DFT results

- Fe3Ni2 (space group #123), -2.4% (001) biaxial strain: EAM (force field) energy relative to the unstrained cell 4.912 meV/atom, mean in-plane stress, positive in tension -3.469 GPa
- spinel ZnSc2O4, +1% (001) biaxial strain: rigid-ion Morse (force field) energy relative to the unstrained cell 1.808 meV/atom, mean in-plane stress, positive in tension 2.421 GPa
- CrB-type NdGa, (010) biaxial strain, ε_∥ = +2%, ε_⊥ = 0: PET-OMat-S (machine-learned potential) energy relative to the unstrained cell 7.346 meV/atom, mean in-plane stress, positive in tension 2.164 GPa
- BaPbSn2O6 (space group #38), +1% (001) biaxial strain: PET-OMAD-S+D3(BJ) (machine-learned potential) energy relative to the unstrained cell 2.503 meV/atom, mean in-plane stress, positive in tension 2.882 GPa
- ZnSiO3 (zinc metasilicate) (space group #72), ε_[001] = +2.4%, uniaxial: PET-OMat-S (machine-learned potential) energy relative to the unstrained cell 4.317 meV/atom, uniaxial stress, positive in tension 4.098 GPa
- δ-TaNi3, ε_[001] = +1.5%, uniaxial: SevenNet-0 (machine-learned potential) energy relative to the unstrained cell 1.366 meV/atom, uniaxial stress, positive in tension 2.381 GPa
- Pt3Cu (space group Pmmm), +2.4% uniaxial strain along [001]: MEAM (force field) energy relative to the unstrained cell 3.175 meV/atom, uniaxial stress, positive in tension 2.859 GPa
- Hf2NbN3 (space group #164), ε_[0001] = +4.5%, uniaxial: GGA-PBE (remark: doubtful) energy relative to the unstrained cell 21.77 meV/atom
- InSb (indium antimonide), +1% (111) biaxial strain: PBE+D4 energy relative to the unstrained cell 1.753 meV/atom, mean in-plane stress, positive in tension 0.811 GPa
- BaPbOS (space group #160), ε_[0001] = +1%, uniaxial: GGA-PBE energy relative to the unstrained cell 0.356 meV/atom, uniaxial stress, positive in tension 0.548 GPa
- ordered Hf0.25Zr0.5Ti0.25O2 (space group #35), +1.6% (001) biaxial strain: GGA-PBEsol energy relative to the unstrained cell 6.497 meV/atom, mean in-plane stress, positive in tension 5.375 GPa
- alpha-cristobalite-like carbon dioxide (space group #92), -2.4% (001) biaxial strain: PET-OMat-S (machine-learned potential) energy relative to the unstrained cell 9.686 meV/atom, mean in-plane stress, positive in tension -8.585 GPa
- CdZnO2 (space group R3m), +1% biaxial strain in the (0001) plane: GGA-PBEsol energy relative to the unstrained cell 1.240 meV/atom, mean in-plane stress, positive in tension 1.558 GPa
- ZrS2 (zirconium disulfide), free-standing 2D crystal, under an in-plane biaxial strain of -1.5%: GGA-PBEsol energy relative to the unstrained cell 5.410 meV/atom, mean in-plane stress, positive in tension -1.502 N/m
- Cs2RbTaO8 (space group #121), +2% (001) biaxial strain: SevenNet-0 (machine-learned potential) energy relative to the unstrained cell 2.308 meV/atom, mean in-plane stress, positive in tension 0.948 GPa
- MnCoPd3Ni3 (space group #115), +1.5% (100) biaxial strain: PET-OMat-S (machine-learned potential) energy relative to the unstrained cell 2.843 meV/atom, mean in-plane stress, positive in tension 2.252 GPa